Crystal & Space group & Method & Result \\
\hline
PdSiSeS2 & C2/m & r2SCAN+rVV10 & phonon contribution to the Helmholtz free energy (T = 50 K) 45 meV per atom; phonon contribution to the Helmholtz free energy (T = 100 K) 42 meV per atom; phonon contribution to the Helmholtz free energy (T = 200 K) 27 meV per atom; phonon contribution to the Helmholtz free energy (T = 298 K) 3 meV per atom; phonon contribution to the Helmholtz free energy (T = 600 K) -111 meV per atom; phonon contribution to the Helmholtz free energy (T = 1000 K) -320 meV per atom \\
barium platinate & P63mc & DFT (r2SCAN) & wavenumber of the most intense infrared band 480 cm⁻¹; integrated intensity of the strongest infrared absorption band 1283 km/mol; total infrared intensity 2420 km/mol; ω_LO,max 628 cm⁻¹ \\